Crystal, Symmetry, System, Functional, Remark, Defect formation energy [eV]
NbWMo6, P4/mmm, "neutral W-on-Mo antisite (site 1 of 3), 32-atom cell, from the pure elements", PBEsol, -, -0.04
Sc5As3, P63/mcm, "neutral missing Sc atom (8-fold site), Sc-rich case, periodic cell with 48 atoms", PBEsol, -, 1.10
KCaAs, P4/nmm, "neutral K interstitial, 24-atom cell, from the pure elements", LDA, doubtful: it includes the strain energy of another functional's geometry, 0.69
GdBiO3, Cm, "neutral missing O atom (site 2 of 4), 30-site supercell, all Δμ = 0 relative to the elemental phases", SevenNet-0 (machine-learned potential), -, 4.24
In7P3As4, R3m, "neutral missing P atom (site 1 of 3), 42-site supercell, all Δμ = 0 relative to the elemental phases", MACE-MPA-0 (machine-learned potential), -, 1.90
CoPd12In3, P4/mmm, "neutral missing In atom (site 1 of 2), 32-site supercell, all Δμ = 0 relative to the elemental phases", r2SCAN, doubtful: it includes the strain energy of another functional's geometry, 3.31
InGaPAs, Pm, "neutral missing Ga atom (site 2 of 3), 24-site supercell, all Δμ = 0 relative to the elemental phases", MACE-MPA-0 (machine-learned potential), -, 2.34
TiSn4S9Se, P1, "neutral S vacancy (site 5 of 9), 30-atom cell, from the pure elements", r²SCAN+D3(BJ), -, 2.24
B4P3Sb, Amm2, "neutral F interstitial, 64-atom cell, from the pure elements", r2SCAN, -, 0.75
ScHfZr2, P4/mmm, "neutral Zr-on-Hf antisite defect, 32-site supercell, all Δμ = 0 relative to the elemental phases", HSE06, doubtful: it includes the strain energy of another functional's geometry, -0.06
Ti2NbB4, Immm, "neutral missing Nb atom, 35-site supercell, all Δμ = 0 relative to the elemental phases", PBEsol, -, 5.62
PtCu5, Cm, "neutral Cu vacancy (site 4 of 5), 36-atom cell, Cu-rich", r2SCAN, -, 1.24
In4As3Sb, I-42m, "neutral As vacancy (site 1 of 2), 32-atom cell, from the pure elements", r2SCAN, -, 2.83
Hf2MoGa5, I4/mmm, "neutral missing Ga atom (next to 6 Ga, 4 Hf and 2 Mo), 32-site supercell, all Δμ = 0 relative to the elemental phases", SOGGA11, doubtful: it includes the strain energy of another functional's geometry, 0.91
La2RhBi4, P-4m2, "neutral missing Bi atom (site 1 of 3), 28-site supercell, all Δμ = 0 relative to the elemental phases", PET-OMAD-S (machine-learned potential), -, 0.73
D03 Mg3Y, Fm-3m, "neutral Y vacancy, 32-atom cell, Y-rich", r2SCAN, -, 0.62